Calculated properties

Calculations on Zr2CoAu in P4/mmm with r2SCAN yield a wavelength of the dip in R(λ) of 450 nm and a reflectance at the dip minimum of 40 %.
With r2SCAN, we obtain for HoRuB2 in Pnma a wavelength of the dip in R(λ) of 440 nm and a reflectance at the dip minimum of 42 %.